DFT results

Compound & Case & Method & Remark & Result \\
\hline
W(110), with half a layer of O in threefold hollows (2×1) & reaction MoCl5 → MoCl4* + Cl*, 1.13 nm² cell, gas at 10 Pa & transition-state theory on r2SCAN+rVV10 & this method missed its lab check on sticking probabilities; an upper limit; no saddle was found & lg(r_net / s⁻¹) per site, competing pathways excluded, T = 150 °C 4.2; lg(r_net / s⁻¹) per site, competing pathways excluded, T = 250 °C 4.1; lg(r_net / s⁻¹) per site, competing pathways excluded, T = 350 °C 4.1; lg(r_net / s⁻¹) per site, competing pathways excluded, T = 450 °C 4.1 \\
pristine (100) surface of TiN & reaction AlHMe2 → C2H6Al* + H* (by C-H scission, on the surface's metal atoms; AlHMe2 = hydridodimethylaluminium) at a full inhibitor layer of aniline (bound by aniline → C6H6N* + ½ H2; 4.5 per nm²), less one molecule per cell,, 1.78 nm² cell, gas at 10 Pa & transition-state theory on optB88-vdW//r2SCAN+rVV10 & not checked against measurements; assumes that the H is carried off; with estimated vibrations & lg(r_net / s⁻¹) per site, competing pathways excluded, T = 150 °C -14.3; lg(r_net / s⁻¹) per site, competing pathways excluded, T = 250 °C -9.0; lg(r_net / s⁻¹) per site, competing pathways excluded, T = 350 °C -6.1 \\
amorphous Si3N4 with 4.3 NH2 and 4.3 NH per nm², carrying the product of N-H* + MoO2(acac)2 → N-MoO2(acac)* + Hacac & reaction MoO2(acac)* + H2 → MoHO2* + Hacac, 2.33 nm² cell, gas at 10 Pa & transition-state theory on optB88-vdW//r2SCAN+rVV10 & not checked against measurements; its edge-sharing tetrahedra may be unusually reactive; one patch of a glass that a learned potential made; the precursor's own reaction is doubtful; the reference surface relaxed to a lower form; the slab has a lower form & Arrhenius activation energy of the reaction from the adsorbed state at 250 °C 1.37 eV; log10(k/s⁻¹) from the adsorbed state at 250 °C -3.1; log10(k_−1/s⁻¹) for the reverse step at 250 °C 10.7; log10 of the reactive sticking coefficient at 250 °C -15.6 \\
clean Cu(111) surface & reaction C2H5S2* → C2H5S* + S* at a full inhibitor layer of 1,2-ethanedithiol (bound by ethanedithiol → C2H5S2* + ½ H2; 6.1 per nm²), 1.48 nm² cell & transition-state theory on rev-vdW-DF2//r2SCAN+rVV10 & r2SCAN+rVV10 missed its lab check on layers' densities and losses; a surface atom is also pulled from its site; with estimated vibrations & log10 of the forward rate coefficient in s⁻¹ at 250 °C 3.1 \\
amorphous Al2O3 with 7.2 OH per nm², carrying the product of O-H* + CoCp2 → O-Co(C5H5)* + CpH & reaction Co(C5H5)* + H2 → CoH(C5H5)* + H* (with that H on an atom that held the fragment), 1.11 nm² cell, gas at 10 Pa & transition-state theory on r2SCAN+rVV10 & not checked against measurements; includes a rearrangement of the surface; one patch of a glass that a learned potential made; the precursor's own reaction is doubtful; the reference surface isn't in its lowest form; the slab has a lower form; with estimated vibrations & log10 A (s⁻¹), reaction from the adsorbed state, 250 °C 12.4; log10(k/s⁻¹) from the adsorbed state at 250 °C 9.1 \\
clean Ru(0001) surface & reaction Cu(hfac)2 → Cu(hfac)* + hfac* (Cu(hfac)2 = bis(hexafluoroacetylacetonato)copper), 1.57 nm² cell & RPBE//r2SCAN+rVV10 & r2SCAN+rVV10 missed its lab check on barriers; a higher saddle may lie on the way; an unconfirmed saddle & saddle-point energy relative to the isolated reactants 0.37 eV \\
amorphous HfO2 with 6.7 OH per nm² & tetrakis(dimethylamido)hafnium adsorbed on a full inhibitor layer of CF3C2H4SH (bound by CF3C2H4SH + OH* → C3H4SF3* + H2O; 3.3 per nm²), 1.19 nm² cell & rev-vdW-DF2//r2SCAN+rVV10 & not checked against measurements; one patch of a glass that a learned potential made & molecular ΔE_ads (negative for binding) -0.69 eV \\
clean distorted cubic-phase TaN(100) & HfCl4 adsorbed on a full inhibitor layer of (dimethylamino)trimethylsilane (bound by SiMe3(NMe2) → SiC5H14N* + ½ H2; 1.9 per nm²), less one molecule per cell,, 1.54 nm² cell & optB88-vdW//r2SCAN+rVV10 & not checked against measurements; its electronic state is in doubt; the ideal slab's distortion is peculiar to this cell & molecular ΔE_ads (negative for binding) -2.96 eV \\
Mo(110), with half a layer of O in threefold hollows (2×1) & reaction Hf(NMe2)4 → HfC6H18N3* + C2H6N* (Hf(NMe2)4 = tetrakis(dimethylamido)hafnium) at a full inhibitor layer of butanethiol (bound by BuSH → C4H9S* + ½ H2; 5.0 per nm²), less one molecule per cell,, 1.82 nm² cell, gas at 10 Pa & transition-state theory on r2SCAN+rVV10 & not checked against measurements; from a constrained structure, not a true saddle; the inhibitors move aside, over an unknown barrier; the reference layer relaxed to a lower form; with estimated vibrations & log10 A (s⁻¹), reaction from the adsorbed state, 250 °C 7.8; log10(k/s⁻¹) from the adsorbed state at 250 °C -21.6 \\
wurtzite CoO(0001) with 5.7 bridging OH per nm² (a model of cobalt's native oxide) & reaction C4H9S* + H2O → BuSH + OH* at a full inhibitor layer of butanethiol (bound by BuSH + OH* → C4H9S* + H2O; 5.7 per nm²), 1.40 nm² cell & rev-vdW-DF2//r2SCAN+rVV10 & r2SCAN+rVV10 missed its lab check on layers' densities and losses; this method nearly closes the oxide's gap & saddle-point energy relative to the isolated reactants 0.43 eV; reaction energy from the separated reactants to the adsorbed products 0.20 eV; overall reaction energy, separated reactants to separated products 1.30 eV; reaction energy from the separated reactants to the separated products, with the surface annealed 0.92 eV; desorption energy of the gaseous by-product 1.10 eV \\
amorphous SiO₂ with 4.1 OH/nm² & reaction O-H* + Ru(EtCp)(NC4H4) → O-Ru(EtCp)* + pyrrole (Ru(EtCp)(NC4H4) = (ethylcyclopentadienyl)(pyrrolyl)ruthenium) at a full inhibitor layer of (dimethylamino)trimethylsilane (bound by SiMe3(NMe2) + H* → SiC3H9* + C2H7N; 2.8 per nm²), less one molecule per cell,, 1.45 nm² cell, gas at 10 Pa & transition-state theory on rev-vdW-DF2//r2SCAN+rVV10 & not checked against measurements; from a constrained structure, not a true saddle; one patch of a glass that a learned potential made; the slab has a lower form; the top may be a constrained point on the way into the layer; with estimated vibrations & lg(r_net / s⁻¹) per site, competing pathways excluded, T = 150 °C -9.7; lg(r_net / s⁻¹) per site, competing pathways excluded, T = 250 °C -7.6; lg(r_net / s⁻¹) per site, competing pathways excluded, T = 350 °C -6.6 \\
Si(110), with one H on each top Si atom versus methylated amorphous SiO2 (a model of SiOCH), with 2.8 Si-CH3 and 1.4 OH per nm² & initial uptake of tricarbonyl(2,3-dimethylbutadiene)ruthenium with no inhibitor, precursor at 10 Pa & transition-state theory on ωB97M-V//r2SCAN+rVV10 (no better than guessing on published processes) & r2SCAN+rVV10 missed its lab check on sticking probabilities; first steps on ideal surfaces, not a film's selectivity; one patch of a glass that a learned potential made; the slab may have a lower form; this approach missed its lab check on selectivity; uptake on SiOCH may be too low & log₁₀ of the ratio of uptake rates, H-terminated Si(110) to SiOCH, at 150 °C -3.9 \\
clean Pt(111) surface & reaction MoCl5 → MoCl4* + Cl* at a full inhibitor layer of butylphosphonic acid (bound by BuPO3H2 → PC4H10O3* + ½ H2; 4.8 per nm²), less one molecule per cell,, 1.67 nm² cell & optB88-vdW//r2SCAN+rVV10 & not checked against measurements; the reference layer relaxed to a lower form & saddle-point energy relative to the isolated reactants -1.10 eV; activation energy from the adsorbed state 0.59 eV; transition-state energy difference between the inhibited and uninhibited surfaces (inhibited − uninhibited, each at its best site) 1.24 eV; reaction energy from the separated reactants to the adsorbed products -1.77 eV \\
amorphous WO3 with 4.1 OH per nm² (a model of tungsten's native oxide) & reaction C5H13O2Si* + H2O → C5H14O3Si + H* at a full inhibitor layer of trimethoxy(propyl)silane (bound by Si(nPr)(OMe)3 + H* → SiC5H13O2* + CH4O; 2.0 per nm²), 1.46 nm² cell & HSE06-D3(BJ)//r2SCAN+rVV10 & r2SCAN+rVV10 missed its lab check on layers' densities and losses; one patch of a glass that a learned potential made & activation energy from the adsorbed state 1.06 eV; saddle-point energy relative to the isolated reactants 0.76 eV; reaction energy from the separated reactants to the adsorbed products -0.10 eV; overall reaction energy, separated reactants to separated products 1.11 eV; desorption energy of the gaseous by-product 1.21 eV \\
wurtzite-phase ZnO(0001) hydroxylated to a coverage of 5.6 bridge-bonded OH per nm² & reaction HfCp(NMe2)3 → Hf(C5H5)(NMe2)2* + NMe2* (HfCp(NMe2)3 = (cyclopentadienyl)tris(dimethylamido)hafnium), 1.08 nm² cell & HSE06-D3(BJ)//r2SCAN+rVV10 & not checked against measurements; the polar slab has an unscreened field & annealed-surface reaction energy, separated reactants to adsorbed products -2.49 eV \\
hydroxylated h-La₂O₃(0001) with 10.0 OH nm⁻² & reaction O-H* + Hf(NMe2)4 → O-Hf(NMe2)3* + HNMe2 (Hf(NMe2)4 = tetrakis(dimethylamido)hafnium), 1.20 nm² cell & r2SCAN+rVV10 & other bonds change too; the slab has a lower form; the surface has many forms, and lower ones may exist & length of the new Hf-O bond in the product 2.01 angstrom \\
monoclinic ZrO₂(1̄11), hydroxylated (4.5 bridging OH per nm²) & reaction [C2H5O]* + MoCl5 → Cl* + [C2H5O]MoCl4 at a full inhibitor layer of ethanol (bound by EtOH + OH* → C2H5O* + H2O; 4.5 per nm²), less one molecule per cell,, 1.33 nm² cell & HSE06-D3(BJ)//r2SCAN+rVV10 & not checked against measurements; in the adsorbed product the ligand only bridges to the surface & reaction energy from the separated reactants to the adsorbed products -2.45 eV \\